Simulation summary

When orthorhombic rubidium niobium sulfide (RbNbS3) [No. 36] is calculated with r2SCAN+rVV10, the net moment is 0.00 μB/atom.

When orthorhombic TlPSe2S [No. 71] is calculated with r2SCAN+rVV10, the net moment is 0.00 μB/atom.

When monoclinic Mn4CrO10H5 [No. 8] is calculated with r2SCAN+rVV10 (remark: the magnetic order is undecided), the net moment is 0.15 μB/atom.

When SnBrF3 [P4/mmm] is calculated with rev-vdW-DF2, the net moment is 0.00 μB/atom.

We ran r2SCAN meta-GGA on triclinic intermetallic Th2PaPt4 [No. 1] and found that its net moment is 0.00 μB/atom.

When hexagonal LuRb3Ge3O9 [No. 194] is calculated with r2SCAN meta-GGA, the net moment is 0.00 μB/atom.

When orthorhombic RbB5C [No. 26] is calculated with r2SCAN meta-GGA, the net moment is 0.00 μB/atom.

When C14 Os2Y is calculated with r2SCAN meta-GGA, the net moment is 0.00 μB/atom.

We ran r2SCAN meta-GGA on Sc3Ga5O12 [Pc] and found that its net moment is 0.00 μB/atom.

When tetragonal cesium lithium lead chloride (CsLi2PbCl5) [No. 123] is calculated with r2SCAN+rVV10, the net moment is 0.00 μB/atom.

When hexagonal rhenium osmium aluminum boride (Re2Os4AlB5) [No. 187] is calculated with r2SCAN meta-GGA, the net moment is 0.00 μB/atom.

We ran r2SCAN meta-GGA on SrCaZr2O6 [P42mc] and found that its net moment is 0.00 μB/atom.

We ran r2SCAN meta-GGA on orthorhombic Sr2LiNF2 [No. 71] and found that its net moment is 0.00 μB/atom.

We ran r2SCAN meta-GGA on tetragonal intermetallic LuSc2Ru [No. 121] (remark: the magnetic order is undecided) and found that its net moment is 0.10 μB/atom.

We ran optB86b-vdW on monoclinic Al3PS3 [No. 6] and found that its net moment is 0.00 μB/atom.

When MgHgO2 [R-3m] is calculated with r2SCANh, the net moment is 0.00 μB/atom.

When orthorhombic intermetallic Ti2MnBe2 [No. 43] is calculated with r2SCAN meta-GGA, the net moment is 0.22 μB/atom.

We ran r2SCAN meta-GGA on cubic silver oxide (Ag2O) [No. 225] and found that its net moment is 0.00 μB/atom.

When cubic barium indium oxide (BaInO3) [No. 221] is calculated with r2SCAN meta-GGA, the net moment is 0.20 μB/atom.

When PdPo [P63/mmc] is calculated with r2SCAN meta-GGA, the net moment is 0.00 μB/atom.

When cubic calcium hydride fluoride (CaHF) [No. 216] is calculated with r2SCAN meta-GGA, the net moment is 0.00 μB/atom.

We ran r2SCAN meta-GGA on Cs2SnTe5 [I4/mcm] and found that its net moment is 0.00 μB/atom.

We ran r2SCAN meta-GGA on orthorhombic calcium lanthanum silicide (CaLa3Si4) [No. 38] and found that its net moment is 0.00 μB/atom.

When Li2BaCdP2 [P3m1] is calculated with r2SCAN meta-GGA, the net moment is 0.00 μB/atom.

We ran r2SCAN+rVV10 on hexagonal cesium hydride (CsH) [No. 187] and found that its net moment is 0.00 μB/atom.

When RhPb7 [R-3] is calculated with r2SCAN meta-GGA, the net moment is 0.00 μB/atom.

When CsBr3 [R-3m] is calculated with r2SCAN meta-GGA, the net moment is 0.00 μB/atom.

We ran r2SCAN meta-GGA on trigonal intermetallic AgCdAl8 [No. 164] and found that its net moment is 0.00 μB/atom.

When rhombohedral Pa4N6S [No. 166] is calculated with r2SCAN meta-GGA, the net moment is 0.00 μB/atom.

We ran HSE06 hybrid DFT on KLiO [P4/nmm] and found that its net moment is 0.00 μB/atom.

When LaSi3N5 [P212121] is calculated with r2SCAN meta-GGA, the net moment is 0.00 μB/atom.

We ran r2SCAN+rVV10 on monoclinic CsGeH3 [No. 8] and found that its net moment is 0.00 μB/atom.